* molybdenum digermanide, (001)-oriented film, about 12 Å thick, with As for the outermost Ge: DFT-PBE mean nearest-neighbour (NN) spacing 2.711 Å, thickness t measured between outermost atomic centres 11.08 Å, first-neighbor distance from a substitutional site to the film's host atoms 2.715 Å